initially bare rutile TiO2(110), after replacing 3.5 O per nm² by S, reaction O(surface) + H2S(g) → S(surface) + H2O(g), 1.15 nm² surface cell by r2SCAN+rVV10 (remark: not checked against measurements; sensitive to the slab's thickness) -> mean reaction energy (from zero up to this coverage) 0.61 eV, mean reaction energy (from 2.6 per nm² up to this coverage) 0.51 eV
In-Ga-O in the amorphous phase (In:Ga at. ratio 2:1), O atom (neighbours Ga at 1.81 Å (which has 4 O), Ga at 1.91 Å (5 O), In at 2.18 Å (7 O); 3.74 Å from the defect) at an O vacancy holding one H (charge -1; as H on metal; the missing O was bonded to 1 In and 2 Ga; nearest metals In at 1.7 Å, Ga at 1.9 Å, Ga at 2.4 Å, In at 3.2 Å and Ga at 3.4 Å) by LAK ΔSCF on r2SCAN geometries (remark: not checked against measurements; a learned potential made the glass; it may ionize in a larger cell; metals trap two of the electrons, and in HSE06 such forms are almost never as stable as charge +1; without the cell's charged background, about 0.2 eV higher per unit of positive charge) -> core-level O 1s binding-energy shift (relative to its element's mean in the defect-free film) 0.02 eV